| crystal | space group | case | experiment | method | remark | result |
|---|---|---|---|---|---|---|
| orthorhombic ZnI2 | Ibam | substitutional Li impurity at the Zn site (Li_Zn) | - | r2SCAN+rVV10, against HSE06's band edges | - | dopant acceptor level above the valence-band top 1.21 eV; defect's deepest level, from the nearer band edge 1.21 eV |
| hexagonal Laves phase MgCo2 | - | (10-12) facet | - | DFT-r2SCAN | - | work function 3.78 eV |
| orthorhombic Tm2Te3 | Fddd | - | - | DFT-HSE06 | 4f levels left out | calculated band gap 1.21 eV |
| RbSc4Zr3N8 | P63/mmc | - | - | DFT-r2SCAN | - | density 5.32 g/cm³; energy above competing phases 18 meV/atom; cohesive energy 6.41 eV/atom; states at Fermi level 0.08 per eV per atom |
| monoclinic CsHf6O2N7 | C2/m | - | - | r2SCAN+rVV10 | - | bulk modulus 79 GPa |
| CuBS2 | P41212 | - | - | DFT-r2SCAN | - | volume 14.8 Å³/atom |
| ε-ZrH2 | - | (101) facet | - | DFT-r2SCAN | - | work function 3.70 eV |
| trigonal Ti2ReNi2Ga | P-3m1 | - | - | DFT-r2SCAN | - | bulk modulus 195 GPa |
| tetragonal Li4Fe3CrO8 | P-4m2 | - | - | r2SCAN+U | - | net magnetic moment 0.00 μB/atom |
| triclinic MnSi2O6 | P-1 | - | - | r2SCAN+U+rVV10 | - | shear modulus 40 GPa; Young's modulus 94 GPa |
| Cs3LiGe4O10 | P-421m | (001) surface, another cut | - | DFT-r2SCAN | may be polar | surface energy 0.51 J/m2 |
| Ti13Ir4Pd15N6 | Pm-3m | - | - | DFT-PBEsol | - | shear modulus 111 GPa; Young's modulus 287 GPa |
| Nb3AsS3 | P63/m | (21-31) surface | - | r2SCAN+rVV10 | - | work function 4.12 eV |
| HfFeCo2 | P4/mmm | - | - | DFT-r2SCAN | - | largest atomic moment 3.19 μB; magnetisation 1.23 T; size of the spin polarisation at Fermi level 46 %; lead of parallel spins over the best other order 14 meV per magnetic atom |
| MgPt3Sn5 | Imm2 | (010) surface | - | DFT-r2SCAN | - | surface energy 0.78 J/m2 |
| orthorhombic ZnFe7Si4O16 | Pmn2_1 | - | - | r2SCAN+U | - | net magnetic moment 0.00 μB/atom |
| rhombohedral GeSe | R3m | no spin | GeSe (Pnma): formation enthalpy = -50.3 kJ/mol (298.15 K, fluorine combustion calorimetry) | r2SCAN+rVV10 | - | formation energy -0.19 eV/atom |
| cubic Zr6Pd16Al7 | Fm-3m | - | - | DFT (LDA) | - | formation energy -0.89 eV/atom |
| monoclinic MgAl2Te2S2 | C2 | - | - | DFT-HSE06 | - | calculated least direct gap 2.67 eV |
| trigonal GdCuMg2Mo6O16 | P3m1 | - | - | r2SCAN+U | - | shear modulus 75 GPa; Young's modulus 197 GPa |
| hexagonal Ti4Ag2Au3C3 | P6_3/mmc | - | - | DFT-r2SCAN | - | volume 14.0 Å³/atom |
| trigonal CaMgCdP2 | P3m1 | - | - | DFT-r2SCAN | - | density 3.63 g/cm³; energy above competing phases -8 meV/atom; cohesive energy 3.28 eV/atom |
| triclinic Sr8Sn7AsO24 | P1 | - | - | r2SCANh | - | calculated band gap 1.55 eV |
| rhombohedral As2Se3 | R3 | - | As2Se3 (phase not stated): formation enthalpy = -103 kJ/mol (single crystal, 298.15 K, uncertainty 21 kJ/mol, direct synthesis calorimetry) | r2SCAN+rVV10 | - | formation energy -0.09 eV/atom |